Computed values

L12 Pt3Pr(111) surface, 4.7 Å film
functional: DFT (PBEsol)
work function: 3.83 eV

MoNbCN(11-20) surface (P3m1), 7.3 Å film
functional: DFT (PBE)
work function: 3.74 eV

3C-Ag(001) surface, 10.3 Å film
functional: DFT (PBEsol)
work function: 4.32 eV
experiment: work function 4.64 eV (fcc, single crystal, (001) face)

Co2MoB4(001) surface (Immm), 18.5 Å film
functional: DFT-LDA
work function: 5.39 eV